- wurtzite MgO (P63mc), (11-20) surface, 5.0 Å film: HSE06@PBE ionization potential 6.72 eV [lab value: MgO (Fm-3m): ionisation energy = 6.7 eV (MIES)]
- Co$_{4}$Fe (I4/mmm): MACE-MPA-0 (machine-learned potential) elastic constant C$_{44}$ 125.4 GPa, Poisson's ratio (Voigt–Reuss–Hill average) 0.307, v$_{L}$ (polycrystal) 5.436 km s⁻¹, transverse acoustic velocity v$_{T}$ in polycrystalline form 2.866 km s⁻¹, Debye temperature from elastic constants 426.2 K
- CrTiZrN3 (P3m1), neutral Ti-on-Cr antisite, 24-atom cell, from the pure elements: PET-OMat-S (machine-learned potential) energy of formation -2.35 eV
- Ag6SnSb (Pmm2), neutral Ag vacancy (site 1 of 4), 32-atom cell: AM05 density of states N(E) averaged over approximately E$_{F}$ ± 0.4 eV 0.284 states/eV per atom
- ordered AlSe$_{0.5}$S$_{0.5}$ (Pmn2$_{1}$), (100) surface plane, 7.5 Å film: DFT-LDA CBM depth below vacuum 4.24 eV
- CoFe (Pm$\bar{3}$m): GGA-PBEsol (remark: doubtful) density of states N(E) averaged over approximately E$_{F}$ ± 0.4 eV 0.740 states/eV per atom, spin polarisation of the electronic states near the Fermi level -56.41 %
- barium metatantalate (Pbam), (100) surface plane, 6.1 Å film: GGA-PBEsol E$_{surf}$ 0.88 J/m2
- fluorite calcium fluoride, (110) surface plane, 9.4 Å film: GGA-PBE ionization potential 6.58 eV [lab value: CaF2 (Fm-3m): ionisation energy = 11.96 eV (printed as work function, counted from valence band top)]
- CaGe2 (P63mc): GGA-PBEsol unit-cell edge length a 3.988 Å, length of lattice vector c 10.07 Å
- Ga4PAs3 (Cm), (010) surface, 10.1 Å film: DFT-LDA ionization potential 5.15 eV
- L12 Co$_{3}$Al: EAM (force field) Debye temperature from elastic constants 670.8 K
- SnPdAg$_{2}$ (Pmmn): GGA-PBEsol heat of formation -0.22 eV/atom
- InScYN$_{3}$ (P3m1), Zr on the Sc site (ZrSc), 1 in 4: vdW-DF (remark: doubtful: it includes the strain energy of another functional's geometry) substitution energy E$_{sub}$ 0.60 eV
- ordered AlP$_{0.25}$As$_{0.75}$ (I$\bar{4}$2m): GGA-PBEsol relative permittivity ε$_{r}$ (electronic contribution, averaged over directions) 9.221, directionally averaged long-wavelength refractive index 3.037
- Hf$_{3}$Se$_{5}$S (P31m): MS2 m$_{e}$* 0.45 m_e
- ordered Cs$_{0.75}$Rb$_{0.25}$Cl (Cmmm), neutral Rb-on-Cs antisite defect (RbCs) (site 2 of 2), 32-atom cell, from the pure elements: GGA-PBE energy of formation 0.09 eV
- Li6SbAs (Amm2): AM05 V/N 17.8 Å^3/atom
- WMoS2Te2 (Cm), sheet, 2 layers: PBE+D3(BJ) (remark: doubtful) ionization potential 3.29 eV
- dolomite-type BaB$_{2}$TiO$_{6}$, neutral O-site vacancy (VO), 30-atom cell, from the pure elements: MACE-MPA-0 (machine-learned potential) energy of formation 5.77 eV
- Co$_{2}$PdSi$_{6}$ (P$\bar{3}$m1), (10$\bar{1}$0) surface plane, 13.1 Å film: GGA-PBEsol electron work function 4.92 eV
- Zn$_{3}$HgMg$_{2}$O$_{6}$ (C2): RPBE (remark: doubtful: it includes the strain energy of another functional's geometry) mixing energy relative to MgZnO$_{2}$ and HgZnO$_{2}$ in the P$\bar{4}$m2 structure 7.368 meV per atom
- WS3 (P4/ncc), sheet, 3 layers: DFT-LDA CBM depth below vacuum 4.91 eV
- Co3Ag (I4/mmm): EAM (force field) (remark: without LO-TO splitting) ω$_{max}$(Γ) 261 cm⁻¹
- hexagonal tantalum disilicide, (0001) surface plane, 4.4 Å film: PW91 electron work function 4.20 eV [lab value: TaSi2 (P6222): work function = 4.71 eV (298 K)]